- L12 PdAu3 (Pm-3m): DFT (r2SCAN) wavelength (dip in reflectance) 510 nm, reflectance (dip in reflectance) 48 %
- Y2Ag2USe6 (P-1): r2SCAN+rVV10 energy of formation -1.42 eV per atom